Bi7Te (P-3m1)
functional: r²SCAN+rVV10
ΔEf: -0.06 eV/atom

Y3SiSe2 (Immm)
functional: r2SCAN meta-GGA
ΔEf: -1.75 eV/atom

Li5Si2Zn (I-42d)
functional: r2SCAN meta-GGA
ΔEf: -0.27 eV/atom

MgNi8Zr3 (R3m)
functional: r2SCAN meta-GGA
ΔEf: -0.40 eV/atom

In16O19F5 (P1)
functional: r²SCAN+rVV10
ΔEf: -1.86 eV/atom

LuSc6Se8 (P63mc)
functional: r2SCAN meta-GGA
ΔEf: -1.92 eV/atom

O8Pd3Sn (P21/c)
functional: r2SCAN meta-GGA
ΔEf: -0.79 eV/atom

InMoS3 (P312)
functional: rev-vdW-DF2
ΔEf: -0.77 eV/atom

In2Se2Te3 (C2/m)
functional: r²SCAN+rVV10
ΔEf: -0.41 eV/atom

La3Ni3Si7 (Amm2)
functional: r2SCAN meta-GGA
ΔEf: -0.77 eV/atom

CdBeTe2 (P-4m2)
functional: r2SCAN meta-GGA
ΔEf: -0.46 eV/atom

LiO2 (P63/mmc)
functional: r2SCAN meta-GGA
ΔEf: -0.99 eV/atom

AgGeMg2PdSb (Pmm2)
functional: r²SCAN+rVV10
ΔEf: -0.34 eV/atom

rock salt CaSe
functional: r²SCAN+rVV10
ΔEf: -2.34 eV/atom
observed: formation enthalpy -88 kcal/mol (298 K)

Be6Ir2PtTi3 (Immm)
functional: r2SCAN meta-GGA
ΔEf: -0.63 eV/atom

As2O8Pb3 (P21/c)
functional: r2SCAN meta-GGA
ΔEf: -1.45 eV/atom
observed: formation enthalpy -1780.2 kJ/mol (298 K)

C8Sc3Ti5 (R-3m)
functional: r2SCAN meta-GGA
ΔEf: -0.71 eV/atom

MgNi (P4/mmm)
functional: r2SCAN meta-GGA
ΔEf: -0.09 eV/atom

Cu3O12Ta2Ti2 (Pn-3)
functional: r²SCANh
ΔEf: -2.46 eV/atom

In4MgSe6 (P-3m1)
functional: HSE06+D3
ΔEf: -0.78 eV/atom

Lu2ZrO5 (Cmcm)
functional: r²SCAN0
ΔEf: -3.86 eV/atom

PdSnTb (Pnma)
functional: r2SCAN meta-GGA
ΔEf: -0.99 eV/atom

1T-Te2Ti (P-3m1)
functional: r2SCAN meta-GGA
ΔEf: -0.83 eV/atom
observed: formation enthalpy -50.9 kcal/mol, or -0.736 eV/atom

BCMo2 (Cmcm)
functional: DFT (PBEsol)
ΔEf: -0.34 eV/atom